Task: estimate the rev-vdW-DF2 result for the band of the O-H stretch of weakly hydrogen-bonded OH bonded to Si (the higher in wavenumber of 2 such; 2 modes per cell) at the reacting site before the step O-H* + Hf(MeCp)2Me(OMe) → O-Hf(MeCp)2(OMe)* + CH4 on α-cristobalite SiO2(101) with 4.9 single silanols per nm² (1.6 nm² cell) (remark: not checked against measurements).
Answer: infrared intensity per cell for polarization perpendicular to the surface 6.0 km/mol